rev-vdW-DF2 run on N(CH3)2 adsorbed on Ru/Si-terminated CsCl-type RuSi(110) precovered with 14.4 Si per nm², 0.97 nm² surface supercell (remark: the surface itself rearranges) finished: minimum adsorbate–surface N–Si distance = 1.73 Å, longest C-H bond length in the adsorbate = 1.11 Å, longest C-N bond length in the adsorbate = 1.46 Å
r2SCAN+rVV10 run on isolated slab with 8 metal-atom layers built from bulk P42/nmc Hf0.5Zr0.5O2 in the (100) orientation, hkl for a, b, c = 3.6, 3.6, 5.2 Å, Hf and Zr on alternating planes, 1 units of 3 O exchanged for 2 N on each face, per 37 Å² cell (remark: not checked against measurements; it may have no barrier to the lower form; only metastable) finished: average cation Bader charge in cation layer 7 (counted from the surface with the higher vacuum level) = 2.59 e, average cation Bader charge in cation layer 8 (counted from the surface with the higher vacuum level) = 2.44 e
r2SCAN+rVV10 run on As-for-Si substitution at the bilayer-graphene/Pnma NiSi(010) coincidence interface, substitution on the most compressed Si site at one solute atom per 1.13 nm², 4:21 surface-cell supercell, twisted 12.6°, graphene strained by 2.4% and 1% (remark: not checked against measurements; an idealized interface, with no sites tried inside the graphene) finished: energy change on moving the solute from a substitutional site in bulk NiSi to the segregation site = 0.10 eV
PBEsol ΔSCF on r2SCAN+rVV10 geometries run on clean (-111) face of ZrO2 in the monoclinic phase, Cl atom (bonded to Cl, and to Zr of the surface) of intact adsorbed Cl2, surface coverage 0.75 nm⁻² (remark: not checked against measurements; at best metastable, as a reacted form is lower; less sure, as electrons probably drifted into a level that the hole pulls down) finished: Cl 2p3/2 core-level shift (CLS) from Cl bonded to Cl in the free Cl2 molecule = -1.86 eV
DFT-r2SCAN run on amorphous indium gallium zinc oxide with an atomic ratio of In:Ga:Zn = 2:3:1, O atom (bonded to 1 In and 2 Ga at 1.80 to 2.15 Å), melt-quench model no. 3, without defects (remark: such values missed their lab check; a learned potential made the glass) finished: nuclear quadrupole coupling constant C_Q of ¹⁷O = 4.09 MHz, quadrupole asymmetry parameter η = 0.86
rev-vdW-DF2//r2SCAN+rVV10 run on α-cristobalite SiO2(101) terminated by 4.9 non-geminal single silanol groups per nm², reaction O-V(C5H5)* + H2O → O-V(OH)* + CpH (co-reactant's ligand exchange; following O-H* + VCp2 → O-V(C5H5)* + CpH; the grafted V is bonded to one O and one OH of the surface), surface cell area 1.63 nm² (remark: not checked against measurements) finished: adsorption energy before reaction (negative if bound) = -0.78 eV, ΔE_rxn from the separated reactants to the separated products = 0.89 eV, overall reaction energy at the best site found, separated reactants to separated products = 0.87 eV, energy of reaction from isolated reactants to adsorbed products, before any product desorbs = -0.30 eV, E_des of the gaseous product = 1.18 eV
HSE06 on r2SCAN+rVV10 geometries run on antipolar orthorhombic (Pbca) ZrO2 with S on 3.12% of the anion sites, fully relaxed Zr32O62S2 supercell (remark: not checked against measurements) finished: highest occupied energy level vs. that of the polar Pca2_1 polymorph, aligned on the anions = -0.82 eV, anion-aligned conduction band edge, with the polar Pca21 phase's conduction band edge as zero = -0.13 eV
r2SCAN-D4//ωB97X-D3(BJ) run on SiHCl2OH + H2O → SiCl2(OH)2 + H2 (gas-phase protonolysis) (remark: the same calculation in ωB97M-V missed its lab check on activation energies) finished: activation enthalpy ΔH‡ at 298 K for the singlet pathway from isolated reactants = 114.3 kJ mol⁻¹